formula  space group  case  method  remark  result
Pt$_{4}$Pd$_{2}$Si$_{3}$  Amm2, no. 38  shear strain of +2.25% between the [010] and [100] directions  PET-MAD-S 1.6 (machine-learned potential)  -  energy relative to the unstrained structure 1.316 meV per atom; σ$_{shear}$ 1.297 GPa
MgCdSTe  P3m1, no. 156  biaxial ε$_{∥}$ = +3%, (0001) plane  PBE+D3(BJ)  -  energy relative to the unstrained structure 11.10 meV per atom; average in-plane stress (tensile positive) 1.981 GPa
ordered Al$_{0.75}$In$_{0.25}$  I4/mmm, no. 139  biaxial ε$_{∥}$ = +2%, (001) plane  LDA  doubtful: the k-mesh, or the interpolation on it, may be too coarse  energy relative to the unstrained structure 2.406 meV per atom; average in-plane stress (tensile positive) 1.174 GPa
klockmannite copper(II) selenide  P6$_{3}$/mmc, no. 194  biaxial ε$_{∥}$ = -1.5%, (0001) plane  MACE-MPA-0 (machine-learned potential)  -  energy relative to the unstrained structure 4.787 meV per atom; average in-plane stress (tensile positive) -2.550 GPa